DFT results

r²SCAN predicts that rock-salt ZrN (space group Fm-3m) (face: (1 1 1), rich: Zr) has a surface formation energy of the most stable termination of the (111) facet at the upper limit of the zirconium chemical potential of 2.08 J/m^2 and a work function of the most stable (111) termination in the Zr-rich limit of 4.50 eV.
DD-RSH-CAM with spin-orbit coupling gives Ag$_{2}$HgGeSe$_{2}$S$_{2}$ (space group C2, no. 5) a calculated band-gap energy of 1.28 eV.
r²SCAN gives 24R-SiC (space group R3m) a total magnetic moment per atom of 0.00 μB per atom.
r2SCAN+rVV10 gives the (0 1 1) surface of orthorhombic Ba$_{2}$SiO$_{4}$ a surface energy γ of 1.02 J/m^2.